First-principles data

According to DD-PBE0 on HSE06 geometries, sodium incorporated on the aluminum sublattice in w-aluminum nitride (charge -1, spin 1/2, about Cs symmetry, nucleus: Al with 4 N at 1.88 to 1.90 Å, 4.57 Å from the atom with the most spin, mean of 2 alike) (remark: the isotropic part lacks core polarization) has an isotropic ²⁷Al HFCC of 0.64 MHz and a b(²⁷Al) = (A∥ − A_iso)/2 of 1.37 MHz.
According to HSE06, C on O's site next to F on O's site in alpha-Al2O3 (space group R-3c) (charge 0, spin 1/2, about C1 symmetry, nucleus: Al with 5 O at 1.88 to 2.06 Å and 1 C at 1.90 Å, 1.9 Å from the atom with the most spin) (remark: the isotropic part lacks core polarization) has an isotropic ²⁷Al HFCC of 6.73 MHz and a b(²⁷Al) = (A∥ − A_iso)/2 of 4.69 MHz.